At the PBEsol on HSE06 geometries level, the model's 32 Ga atoms bonded to four O in the β-Ga2O3 in a stack of a-SiO2 on (001)-oriented β-Ga2O3 (remark: atoms' shifts narrowly missed their lab check; one small model of the interface) shows a mean initial-state Ga 2p binding-energy shift (relative to the mean line inside the β-Ga2O3) of 0.11 eV, a lowest initial-state Ga 2p binding-energy shift (relative to the mean line inside the β-Ga2O3) of -0.53 eV and a highest initial-state Ga 2p binding-energy shift (relative to the mean line inside the β-Ga2O3) of 0.81 eV.